r2SCAN+rVV10 gives HF adsorbed on α-quartz SiO2(0001) with 9.7 F per nm² (coverage 0.70 per nm², intact) a Bader charge on the adsorbate (net, positive for electron loss) of 0.00 e and an E_vac(after adsorption) − E_vac(before adsorption) of 0.07 eV.
r2SCAN + spin-orbit coupling + Boltzmann transport with a constant relaxation time gives Zr3Pd4 in R-3, No. 148 (DFT-r2SCAN optimised crystal structure) (remark: the same calculation in r2SCAN missed its lab check on Hall coefficients for a constant mean free path; a component's sign depends on the scattering that is assumed) an ordinary low-field Hall coefficient R_H for B ∥ a at 295 K (negative for electrons) of 3.04 ×10⁻¹⁰ m³/C, an ordinary Hall coefficient R_0 in the low-field limit (T = 295 K, H ∥ c, negative for electrons) of -2.10 ×10⁻¹⁰ m³/C and a direction-averaged ordinary low-field Hall coefficient R_H at 295 K (negative for electrons) of 1.33 ×10⁻¹⁰ m³/C.
LAK on r2SCAN geometries predicts that heavily hydrogen-doped SnO2 (P42/mnm) with 1.04% oxygen-site substitution (5.7×10²⁰ cm⁻³) (periodically repeated neutral dopants, lattice constants fixed at the undoped r2SCAN values, no SOC) (remark: the same calculation in HSE06 missed its lab check) has a calculated Δ(E_C − E_V) on doping for the host-like band edges of 0.115 eV.
HSE06 on r2SCAN geometries predicts that an O atom (bonded to 1 Ga and 3 Zn; 2.61 Å from the defect) at an O vacancy holding one H (charge -1; as H on metal; the missing O was bonded to 2 Ga and 1 Zn; nearest metals Ga at 1.8 Å, Zn at 2.0 Å, Ga at 2.4 Å, Zn at 2.5 Å and Zn at 3.1 Å) in amorphous indium gallium zinc oxide with an atomic ratio of In:Ga:Zn = 1:3:6 (remark: such values missed their lab check; a learned potential made the glass; it may ionize in a larger cell; metals trap two of the electrons, and in HSE06 such forms are almost never as stable as charge +1) has a ¹⁷O quadrupolar coupling constant C_Q of 2.06 MHz.
HISS predicts that a missing La atom in hexagonal lanthanum oxide (μ_tot(q = -1) = 0 μB, μ_tot(q = -2) = 1 μB, q = -2 in a metastable atomic configuration) (remark: a lower electronic state was found; one charge is never the lowest (negative U); one vibration describes it poorly; such values missed their lab check) has a mean number of phonons emitted (Huang–Rhys factor) on relaxing in charge state -1 from the charge -2 geometry of 51, a ħΩ (charge -1, -1/-2 configuration coordinate) of 65 meV, a mean number of phonons emitted (Huang–Rhys factor) on relaxing in charge state -2 from the charge -1 geometry of 140 and a ħΩ (charge -2, -1/-2 configuration coordinate) of 23 meV.
optB88-vdW//rev-vdW-DF2 gives the reaction CH3C* → CH3* + C* on Al-terminated RuAl(100) (remark: not checked against measurements) a surface reaction energy ΔE, each adsorbate in its own cell of -0.18 eV.
rev-vdW-DF2 predicts that the reaction MoOBr4* → MoBr4* + O* on Si-terminated hexagonal MoSi2(10-11) (remark: this method missed its lab check; only an estimate, as no saddle converged; further bonds break past the saddle) has a transition-state level on the energy profile, with the gas-phase reactant as zero of -3.06 eV.
rev-vdW-DF2 on r2SCAN+rVV10 geometries predicts that 1T-SnS2 monolayer, free-standing, with one top-side S point vacancy and one Hf atom (remark: the same calculation in r2SCAN+rVV10 missed its lab check; may not be converged; the highest hop lies on one face, not in the crossing) has a penetration transition-state energy vs. free atom of -6.24 eV and an energy relative to an adatom on the pristine sheet at the transition state for passing through of 0.63 eV.
harmonic transition-state theory on RPBE//rev-vdW-DF2 predicts that HCOOH(ads) → COOH(ads) + H(ads) on the Mo(321) surface has a log₁₀ of the forward rate constant k_f (s⁻¹) at 200 °C of 9.2, a log₁₀ of the forward rate constant k_f (s⁻¹) at 300 °C of 9.9, a log₁₀ of the forward rate constant k_f (s⁻¹) at 400 °C of 10.3, a log10 of the site-normalized backward rate constant in s⁻¹ at unit coverages, 300 °C of 4.1 and a log10 of the reaction probability per incident gas molecule at 300 °C of 0.0.
r2SCAN+rVV10//rev-vdW-DF2 gives the reaction C2* → 2 C* on Sc/Si-terminated ScSi(010) (axes c < a < b) (remark: the same calculation in rev-vdW-DF2 missed its lab check) an activation energy from the adsorbed reactant of 2.66 eV.
LAK predicts that Pt5SiSb in P4/mmm, No. 123 (DFT-r2SCAN optimised crystal structure) has an average Fermi velocity of 5.28 ×10⁵ m/s.
rev-vdW-DF2 predicts that the reaction Rh(EtCp)(CO)2* → Rh(EtCp)(CO)* + CO* on Rh(111) (remark: this method missed its lab check; it probably has a faster way to split) has an activation energy from the adsorbed reactant of 0.04 eV and a transition-state level on the energy profile, with the gas-phase reactant as zero of -3.33 eV.
r²SCAN predicts that a Zn atom (bonded to 4 O at 1.92 to 2.04 Å) in amorphous InGaZnO4 of low density (4.75 g/cm³) (defect-free, quenched sample 4) (remark: such values missed their lab check; a learned potential made the glass) has a ⁶⁷Zn quadrupole coupling constant (C_Q) of 28.2 MHz and an EFG asymmetry parameter η of 0.47.
ωB97M-V//ωB97X-D3(BJ) gives the gas-phase dissociation Bi(vinyl)⁺ → Bi⁺ + C2H3 (remark: not checked against measurements; an atom's spin-orbit lowering may be too small) an energy of dissociation at 0 K of 1.97 eV.
PBEsol gives SrNi2As2 in I4/mmm, No. 139 (DFT-r2SCAN optimised crystal structure) a ρλ along the a axis at constant λ of 9.70 ×10⁻¹⁶ Ω m², a ρλ along the c axis at constant λ of 20.9 ×10⁻¹⁶ Ω m² and a product of bulk resistivity and electron mean free path ρ_0λ (constant λ, conductivity averaged over directions) of 11.8 ×10⁻¹⁶ Ω m².
r2SCAN+rVV10 predicts that As in place of N at the 180° domain wall on (11-20) in wurtzite AlN (the armchair inversion boundary, charge 0, one defect per 107 Å² of wall) (remark: not checked against measurements) has a defect–wall interaction energy, with attraction counted as positive of 0.034 eV and a defect energy offset between the two domains, magnitude of 0.000 eV.
LDA predicts that monoclinic Hf0.5Zr0.5O2 (P21/c) alloyed with Sc and Ta at 3.12% and 3.12% of the metal sites, respectively (unstressed, disorder represented by a single Hf15Zr15ScTaO64 quasirandom cell) (remark: not checked against measurements) has an energy difference from the polar Pca2_1 phase, E − E(Pca2_1) of -44.9 meV per formula unit.
r2SCAN+rVV10 gives one CH4 molecule in amorphous SiBCN with 8 at.% H (Si28B24N54C8H10 model) (most stable location in one simulation box, center-to-nearest-atom distance in undisturbed glass: 2.61 Å, shortest H···H contact: 2.04 Å) (remark: not checked against measurements; the glass is a bond-switching model; bonds of the glass change; for the intact gas, which may also react with the glass; counted from a lower form of the glass) a ΔE_sol (free gas → dissolved state, negative if exothermic) of -0.11 eV and a ΔZPE of dissolution of 0.09 eV.
B2GP-PLYP-D3(BJ)//ωB97X-D3(BJ) predicts that the gas-phase dissociation TiCl3(StBu) → TiCl2(StBu) + Cl (remark: not checked against measurements) has a bond dissociation energy (BDE) at 0 K of 4.21 eV.
scalar-relativistic MP2 predicts that an isolated pair of neutral Cr and Y atoms (lowest electronic state found, relative to the separate atoms) (remark: not checked against measurements) has an interaction energy at a separation of 1.8 Å of 0.298 eV, an interaction energy at a separation of 2 Å of 1.451 eV and an interaction energy at a separation of 2.2 Å of 0.753 eV.
HSE06 on r2SCAN+rVV10 geometries predicts that (Er, H) co-doped anatase TiO2 (1 Er_Ti + 1 H_i in 8 f.u.) (lowest-energy arrangement identified, zero stress, space group Cm (No. 8)) (remark: not checked against measurements; 4f levels left out) has a calculated VBM–CBM gap of 3.75 eV.
r2SCAN with HSE06 band edges gives an interstitial Al atom in c-boron nitride (remark: a lower state may be missing; the guest may have taken a host atom's site; the host's gap may be too narrow) a (0/1+) donor level above the valence band of 3.60 eV and a (0/1+) donor level below the conduction band of 2.19 eV.
RPBE//rev-vdW-DF2 predicts that H2* -> 2 H* on Si-terminated CoSi2(111) (remark: not checked against measurements) has a surface reaction energy ΔE, each adsorbate in its own cell of -0.55 eV.
HSE06 gives ZrNi2Al5 in I4/mmm, No. 139 (DFT-r2SCAN optimised crystal structure) a G/A (ballistic) across (001) of 0.316 ×10¹⁵ S/m², a G/A (ballistic) across (100) of 0.511 ×10¹⁵ S/m², a G/A (ballistic) across (110) of 0.518 ×10¹⁵ S/m², a G/A (ballistic) across (101) of 0.499 ×10¹⁵ S/m² and a G/A (ballistic) across (111) of 0.512 ×10¹⁵ S/m².